LaCuIn [P-62m]
functional: r2SCAN meta-GGA
mean Bader effective charge QB of La: 1.32 e
mean Bader effective charge QB of Cu: -0.85 e
mean Bader effective charge QB of In: -0.47 e

K3MnO4 [P2_13]
functional: r2SCAN+U
formation energy per atom: -1.8 eV atom⁻¹